First-principles data

AgSb [Pmma]
functional: DFT (r2SCAN)
refractive index at 193 nm: 0.932
extinction coefficient at 193 nm: 1.888

ordered SnMo<sub>0.5</sub>W<sub>0.5</sub>O<sub>4</sub> [Pmm2], SL with (m, n) = (2, 2)
functional: DFT (r2SCAN)
refractive index at 193 nm: 1.885
extinction coefficient at 193 nm: 0.876

BaAu<sub>2</sub>AlGa [Pmm2], SL with (m, n) = (1, 1)
functional: rSCAN
refractive index at 193 nm: 1.086
extinction coefficient at 193 nm: 1.843

MnPtSe<sub>2</sub>S<sub>2</sub> [P2/m], SL with (m, n) = (4, 4)
functional: r2SCAN+rVV10
refractive index at 193 nm: 1.706
extinction coefficient at 193 nm: 1.212

BaAg<sub>2</sub> [P6/mmm]
functional: DFT (PBEsol)
remark: doubtful: two programs disagree under PBEsol
refractive index at 193 nm: 0.995

Al2Ga2N2PAs [Amm2], 1 + 1 superlattice
functional: PBEsol+D3(BJ)
remark: doubtful
refractive index at 193 nm: 2.130